Simulation summary

PBEsol run on Na₄Se₃S (P3m1, no. 156) finished: transverse sound velocity vt of the polycrystalline aggregate = 2.035 km s⁻¹, θD^el = 234.6 K
PBEsol run on MgMnPd₆ (I4mm, no. 107) finished: transverse sound velocity vt of the polycrystalline aggregate = 2.400 km s⁻¹, θD^el = 328.1 K
r2SCAN run on Sc₂TaBC (C2, no. 5) finished: transverse sound velocity vt of the polycrystalline aggregate = 3.710 km s⁻¹, θD^el = 490.6 K
EAM (force field) run on Ta₈AgAu₃ (P1, no. 1) (remark: doubtful: it relaxed to a cell whose proportions differ from the given one's by over 8%) finished: transverse sound velocity vt of the polycrystalline aggregate = 1.732 km s⁻¹, θD^el = 220.2 K